Simulation summary

| Crystal | Space group | Case | Functional | Result |
|---|---|---|---|---|
| rock-salt hafnium mononitride | - | (100)-oriented surface, slab: large | the study of adsorption in BEEF-vdW (on RPBE's structures) | spread of the adsorption energy of H over BEEF-vdW's ensemble 0.18 eV; spread of the adsorption energy of N over BEEF-vdW's ensemble 0.46 eV; spread of the adsorption energy of H less that of N over BEEF-vdW's ensemble 0.30 eV |
| C54 niobium disilicide | - | (311)-oriented surface, slab: large | the study of adsorption in BEEF-vdW (on RPBE's structures) | spread of the adsorption energy of H over BEEF-vdW's ensemble 0.06 eV |
| ZrHf5S8 | #6 | (10-1)-oriented surface | the study of adsorption in BEEF-vdW (on RPBE's structures) | spread of the adsorption energy of H over BEEF-vdW's ensemble 0.10 eV |
| VNb2Te4 | #12 | (101)-oriented surface, slab: large | the study of adsorption in BEEF-vdW (on RPBE's structures) | spread of the adsorption energy of H over BEEF-vdW's ensemble 0.13 eV |
| AgZr2H3 | #129 | (001)-oriented surface | the study of adsorption in BEEF-vdW (on RPBE's structures) | spread of the adsorption energy of H over BEEF-vdW's ensemble 0.10 eV; spread of the adsorption energy of N over BEEF-vdW's ensemble 0.36 eV; spread of the adsorption energy of H less that of N over BEEF-vdW's ensemble 0.27 eV |
| InLa3As3 | #129 | (001)-oriented surface, slab: large | the study of adsorption in BEEF-vdW (on RPBE's structures) | spread of the adsorption energy of H over BEEF-vdW's ensemble 0.18 eV; spread of the adsorption energy of CO over BEEF-vdW's ensemble 0.15 eV; spread of the adsorption energy of H less that of CO over BEEF-vdW's ensemble 0.25 eV |
| Ni9SiTe2 | #99 | (001)-oriented surface, slab: large | the study of adsorption in BEEF-vdW (on RPBE's structures) | spread of the adsorption energy of H over BEEF-vdW's ensemble 0.09 eV; spread of the adsorption energy of CO over BEEF-vdW's ensemble 0.04 eV; spread of the adsorption energy of H less that of CO over BEEF-vdW's ensemble 0.09 eV |
| Pd9Ge2Si2Te4 | #8 | (001)-oriented surface, slab: large | the study of adsorption in BEEF-vdW (on RPBE's structures) | spread of the adsorption energy of H over BEEF-vdW's ensemble 0.09 eV; spread of the adsorption energy of S over BEEF-vdW's ensemble 0.12 eV; spread of the adsorption energy of H less that of S over BEEF-vdW's ensemble 0.12 eV |
| PdNi7Si8 | #2 | (-111)-oriented surface | the study of adsorption in BEEF-vdW (on RPBE's structures) | spread of the adsorption energy of H over BEEF-vdW's ensemble 0.10 eV; spread of the adsorption energy of S over BEEF-vdW's ensemble 0.13 eV; spread of the adsorption energy of H less that of S over BEEF-vdW's ensemble 0.18 eV |
| Ca8Cr7VO32 | I222 | (120) surface | the study of adsorption in BEEF-vdW (on RPBE's structures) | spread of the adsorption energy of H over BEEF-vdW's ensemble 0.11 eV |
| HfTi2CN2 | Immm | (001) surface | the study of adsorption in BEEF-vdW (on RPBE's structures) | spread of the adsorption energy of H over BEEF-vdW's ensemble 0.13 eV |
| GaPd2Mg | #225 | (110)-oriented surface | the study of adsorption in BEEF-vdW (on RPBE's structures) | spread of the adsorption energy of H over BEEF-vdW's ensemble 0.09 eV; spread of the adsorption energy of CO over BEEF-vdW's ensemble 0.18 eV; spread of the adsorption energy of H less that of CO over BEEF-vdW's ensemble 0.12 eV |